formula & system & method & remark & result \\
\hline
clean (110) surface of molybdenum & reaction MoCp2H2 → C10H11Mo* + H* (by C-H scission; MoCp2H2 = bis(cyclopentadienyl)dihydridomolybdenum) at a full inhibitor layer of bis(dimethylamino)dimethylsilane (bound by SiMe2(NMe2)2 → SiC6H17N2* + ½ H2; 2.0 per nm²), 1.54 nm² supercell & rev-vdW-DF2//r²SCAN+rVV10 & not checked against measurements; the inhibitors move aside, over an unknown barrier & ΔEr for forming the adsorbed products from the non-interacting reactants -0.76 eV \\
the reaction RuH(PF3)2* → RuH(PF3)* + PF3* on Ru(0001) & - & rev-vdW-DF2 & this method puts whole depositions too far uphill; a bond is so stretched that an adsorbate may be little more than its pieces; a ligand is bound by another atom than usual & ΔEr (each adsorbed species calculated separately) -0.50 eV \\